First-principles data

formula, symmetry, system, theory, remark, result
c-AsB, -, "Zn interstitial defect (Zn_{i}), defects of charge +2 at 1×10²⁰ cm⁻³, 300 K, single-mode relaxation time approximation, no scattering by free electrons or holes", r2SCAN + T-matrix and Boltzmann transport, this method missed its lab check on dopants that give free carriers, ν at 50% cumulative κ_L 2.2 THz; MFP at the 50% point of the phonon thermal conductivity accumulation function 520 nm
beta-CSi, -, "In-on-Si substitution (InSi), defects of charge -1 at 1×10²⁰ cm⁻³, 300 K, single-mode relaxation time approximation, no scattering by free electrons or holes", HSE06 (partly with r2SCAN force constants) + T-matrix and Boltzmann transport, "the same calculation in r2SCAN missed its lab check on dopants that give free carriers; the defect's scattering is probably a little low; may not be converged in the phonon mesh; from a small supercell, whose images affect the defect strongly", ν at 50% cumulative κ_L 2.8 THz; MFP at the 50% point of the phonon thermal conductivity accumulation function 500 nm
rhombohedral GaInO4Zn, "R3m, #160", "Sc-on-Zn substitution (ScZn), ordered host, 1×10²⁰ defects per cm³ in charge state +1, at 300 K, within the RTA, excluding free-carrier scattering", r2SCAN + T-matrix and Boltzmann transport, "this method missed its lab check on dopants that give free carriers; the defect's scattering is probably a little low; the real, disordered material conducts heat much less well", ν at 50% cumulative κ_L 1.7 THz; MFP at the 50% point of the phonon thermal conductivity accumulation function 190 nm
zinc-blende AlAs, "F-43m, #216", "B-on-Al substitution (BAl), charge state 0, defect concentration 1×10²⁰ cm⁻³, T = 300 K, within the RTA", PBEsol (partly with r2SCAN force constants) + T-matrix and Boltzmann transport, the same calculation in r2SCAN missed its lab check, ν at 50% cumulative κ_L 1.6 THz; MFP at the 50% point of the phonon thermal conductivity accumulation function 480 nm
monoclinic HfO2, P21/c, "Mo on Hf's site, charge +2, no free-carrier scattering, 1e20 defects/cm³, 300 K, relaxation-time approximation", PBEsol (partly with r2SCAN force constants) + T-matrix and Boltzmann transport, the same calculation in r2SCAN missed its lab check on dopants that give free carriers; the defect's scattering is probably a little low; the host's anharmonic force constants fit less well than usual, ν at 50% cumulative κ_L 2.1 THz; MFP at the 50% point of the phonon thermal conductivity accumulation function 43 nm
zinc-blende GaP, -, "Na-on-Ga substitution (NaGa), defects of charge -2 at 1×10²⁰ cm⁻³, 300 K, single-mode relaxation time approximation, no scattering by free electrons or holes", r2SCAN + T-matrix and Boltzmann transport, this method missed its lab check on dopants that give free carriers; the defect's scattering is probably a little low, ν at 50% cumulative κ_L 1.4 THz; MFP at the 50% point of the phonon thermal conductivity accumulation function 400 nm
α-Ge, -, "Cu interstitial defect (Cu_{i}), defects of charge +1 at 1×10²⁰ cm⁻³, 300 K, single-mode relaxation time approximation, no scattering by free electrons or holes", HSE06 (partly with r2SCAN force constants) + T-matrix and Boltzmann transport, "the same calculation in r2SCAN missed its lab check on dopants that give free carriers; rough, as an atom is too loosely held to be harmonic; rough, as it relaxed to another structure than r2SCAN's; that move may be an artifact of one k-point", ν at 50% cumulative κ_L 0.94 THz; MFP at the 50% point of the phonon thermal conductivity accumulation function 1000 nm
wurtzite AlN, P63mc, "Ge on Al's site, charge -1, no free-carrier scattering, 1e20 defects/cm³, 300 K, relaxation-time approximation", HSE06 (partly with r2SCAN force constants) + T-matrix and Boltzmann transport, the same calculation in r2SCAN missed its lab check on dopants that give free carriers; the defect's scattering is probably a little low, ν at 50% cumulative κ_L 5.7 THz; MFP at the 50% point of the phonon thermal conductivity accumulation function 59 nm
α-GaN, -, "Sr-on-Ga substitution (SrGa), defects of charge -1 at 1×10²⁰ cm⁻³, 300 K, single-mode relaxation time approximation, no scattering by free electrons or holes", PBEsol (partly with r2SCAN force constants) + T-matrix and Boltzmann transport, "the same calculation in r2SCAN missed its lab check on dopants that give free carriers; the defect's scattering is probably a little low; from a small supercell, whose images affect the defect strongly", ν at 50% cumulative κ_L 2.6 THz; MFP at the 50% point of the phonon thermal conductivity accumulation function 160 nm
cubic C, "Fd-3m, #227", "substitutional vanadium dopant, defect charge -1, spin moment 2 μ_B, concentration 1·10²⁰ cm⁻³, RTA solution at T = 300 K, neglecting scattering by free electrons and holes", PBEsol (partly with r2SCAN force constants) + T-matrix and Boltzmann transport, "the same calculation in r2SCAN missed its lab check on dopants that give free carriers; leaves out scattering by the defect's spin or reorientation; from a small supercell, whose images affect the defect strongly", ν at 50% cumulative κ_L 8.2 THz; MFP at the 50% point of the phonon thermal conductivity accumulation function 290 nm
β-Ga2O3, C2/m, "N on O's site, threefold (two tetrahedral Ga neighbors) O site, charge +1, N relaxed off the site, no free-carrier scattering, 1e20 defects/cm³, 300 K, relaxation-time approximation", PBEsol (partly with r2SCAN force constants) + T-matrix and Boltzmann transport, the same calculation in r2SCAN missed its lab check on dopants that give free carriers; the defect's scattering is probably a little low, ν at 50% cumulative κ_L 2.1 THz; MFP at the 50% point of the phonon thermal conductivity accumulation function 82 nm
MgO, Fm-3m, "Au on Mg's site, charge -1, no free-carrier scattering, 1e20 defects/cm³, 300 K, relaxation-time approximation", r2SCAN + T-matrix and Boltzmann transport, this method missed its lab check on dopants that give free carriers; the defect's scattering is probably a little low; may not be converged in the phonon mesh, ν at 50% cumulative κ_L 6.8 THz; MFP at the 50% point of the phonon thermal conductivity accumulation function 23 nm
rutile GeO2, "P42/mnm, #136", "Sb-on-Ge substitution (SbGe), defects of charge +1 at 1×10²⁰ cm⁻³, 300 K, single-mode relaxation time approximation, no scattering by free electrons or holes", PBEsol (partly with r2SCAN force constants) + T-matrix and Boltzmann transport, the same calculation in r2SCAN missed its lab check on dopants that give free carriers; the defect's scattering is probably a little low, ν at 50% cumulative κ_L 3.9 THz; MFP at the 50% point of the phonon thermal conductivity accumulation function 58 nm
zinc-blende AsIn, -, "Sb-on-In substitution (SbIn), defects of charge +2 at 1×10²⁰ cm⁻³, 300 K, single-mode relaxation time approximation, no scattering by free electrons or holes", HSE06 (partly with r2SCAN force constants) + T-matrix and Boltzmann transport, the same calculation in r2SCAN missed its lab check on dopants that give free carriers; the defect's scattering is probably a little low, ν at 50% cumulative κ_L 1.0 THz; MFP at the 50% point of the phonon thermal conductivity accumulation function 500 nm
tetragonal rutile O2Sn, -, "Mg-on-Sn substitution (MgSn), defects of charge -2 at 1×10²⁰ cm⁻³, 300 K, single-mode relaxation time approximation, no scattering by free electrons or holes", r2SCAN + T-matrix and Boltzmann transport, this method missed its lab check on dopants that give free carriers; the defect's scattering is probably a little low, ν at 50% cumulative κ_L 2.7 THz; MFP at the 50% point of the phonon thermal conductivity accumulation function 85 nm
diamond cubic Si, "Fd-3m, #227", "substitutional Ir dopant (IrSi), defects of charge +1 at 1×10²⁰ cm⁻³, 300 K, single-mode relaxation time approximation, no scattering by free electrons or holes", PBEsol (partly with r2SCAN force constants) + T-matrix and Boltzmann transport, "the same calculation in r2SCAN missed its lab check on dopants that give free carriers; from a small supercell, whose images affect the defect strongly", ν at 50% cumulative κ_L 3.0 THz; MFP at the 50% point of the phonon thermal conductivity accumulation function 97 nm
zinc-blende AsGa, -, "Si-on-Ga substitution (SiGa), defects of charge +1 at 1×10²⁰ cm⁻³, 300 K, single-mode relaxation time approximation, no scattering by free electrons or holes", PBEsol (partly with r2SCAN force constants) + T-matrix and Boltzmann transport, the same calculation in r2SCAN missed its lab check on dopants that give free carriers; the defect's scattering is probably a little low, ν at 50% cumulative κ_L 1.5 THz; MFP at the 50% point of the phonon thermal conductivity accumulation function 250 nm
sapphire (Al2O3), -, "P-on-O substitution (PO), BTE-RTA, T = 300 K, n_def = 1 × 10^20 cm^-3, charge q = +5, P relaxed into a vacancy–P_i-like complex, phonon–electron scattering omitted", r2SCAN + T-matrix and Boltzmann transport, this method missed its lab check on dopants that give free carriers; the defect's scattering is probably a little low, ν at 50% cumulative κ_L 3.4 THz; MFP at the 50% point of the phonon thermal conductivity accumulation function 55 nm
zinc-blende Ge0.5Si0.5, -, "Ru-on-Si substitution (RuSi), chemically ordered cell with 1 × 10²⁰ neutral defects per cm³, at 300 K within the relaxation time approximation", r2SCAN + T-matrix and Boltzmann transport, "this method missed its lab check; the real, disordered material conducts heat much less well", ν at 50% cumulative κ_L 1.6 THz; MFP at the 50% point of the phonon thermal conductivity accumulation function 660 nm
c-BP, -, "In-on-B substitution (InB), charge state 0, defect concentration 1×10²⁰ cm⁻³, T = 300 K, within the RTA", PBEsol (partly with r2SCAN force constants) + T-matrix and Boltzmann transport, "the same calculation in r2SCAN missed its lab check; from a small supercell, whose images affect the defect strongly", ν at 50% cumulative κ_L 5.6 THz; MFP at the 50% point of the phonon thermal conductivity accumulation function 110 nm
zinc-blende InP, F-43m, "La on In's site, neutral, 1e20 defects/cm³, 300 K, relaxation-time approximation", r2SCAN + T-matrix and Boltzmann transport, this method missed its lab check, ν at 50% cumulative κ_L 1.8 THz; MFP at the 50% point of the phonon thermal conductivity accumulation function 170 nm
wurtzite OZn, "P63mc, #186", "Sb-on-Zn substitution (SbZn), defects of charge +3 at 1×10²⁰ cm⁻³, 300 K, single-mode relaxation time approximation, no scattering by free electrons or holes", HSE06 (partly with r2SCAN force constants) + T-matrix and Boltzmann transport, the same calculation in r2SCAN missed its lab check on dopants that give free carriers; the defect's scattering is probably a little low; the change in the bonds probably reaches beyond the atoms calculated, ν at 50% cumulative κ_L 1.6 THz; MFP at the 50% point of the phonon thermal conductivity accumulation function 170 nm
zinc-blende CdTe, F-43m, "300 K, relaxation-time approximation", PBEsol (partly with r2SCAN force constants) + Boltzmann transport (3- and 4-phonon and isotope scattering), -, ν at 10% cumulative κ_L 0.27 THz; ν at 50% cumulative κ_L 0.72 THz; ν at 90% cumulative κ_L 1.6 THz
zinc-blende AlP, F-43m, "In on Al's site, neutral, 1e20 defects/cm³, 300 K, relaxation-time approximation", HSE06 (partly with r2SCAN force constants) + T-matrix and Boltzmann transport, the same calculation in r2SCAN missed its lab check, ν at 50% cumulative κ_L 3.9 THz; MFP at the 50% point of the phonon thermal conductivity accumulation function 84 nm
zinc-blende BN, -, "C interstitial defect (C_{i}), q = +1, 1 unpaired spin, defect density 1e20 cm⁻³, RTA at 300 K without phonon-carrier scattering", r2SCAN + T-matrix and Boltzmann transport, this method missed its lab check on dopants that give free carriers; the defect's scattering is probably a little low; leaves out scattering by the defect's spin or reorientation, ν at 50% cumulative κ_L 6.3 THz; MFP at the 50% point of the phonon thermal conductivity accumulation function 460 nm